First-principles data

rev-vdW-DF2 predicts that NHNH adsorbed on the Rh(111) surface has a d<sub>min</sub>(N–Rh), adsorbate N to surface Rh of 1.98 Å, a r(N–H) within the adsorbate of 1.03 Å and a N–N bond distance in the adsorbate of 1.36 Å.